Computed values

orthorhombic Al10Mn2Ca (space group No. 63) was studied in r²SCAN, where its stiffness matrix element C44 equals 59.2 GPa, its stiffness matrix element C55 equals 50.9 GPa and its stiffness matrix element C66 equals 52.2 GPa.

Nb3S5 (space group P1) was studied in r²SCAN, where its stiffness matrix element C44 equals 67.0 GPa, its stiffness matrix element C55 equals 63.2 GPa, its stiffness matrix element C66 equals 65.6 GPa, its stiffness matrix element C14 equals -0.5 GPa, its stiffness matrix element C15 equals 14.7 GPa and its stiffness matrix element C16 equals -11.1 GPa.